{"compound": "rhombohedral KSe2Sm", "space_group": "R-3m, rhombohedral", "method": "PBEsol", "atomic volume [A^3/atom]": 30}
{"compound": "In5P2N2Sb", "space_group": "C2", "method": "r2SCAN", "atomic volume [A^3/atom]": 22}